DFT results

We ran GW (G₀W₀@PBE) on lithium niobite (NbLiO₂) (+2% biaxial strain in the (11-20) plane) and found that its calculated smallest valence-to-conduction band gap at the same k-point is 2.246 eV. When VTaO₅ (Pm) is calculated with DFT-r2SCAN, the calculated smallest valence-to-conduction band gap at the same k-point is 1.630 eV.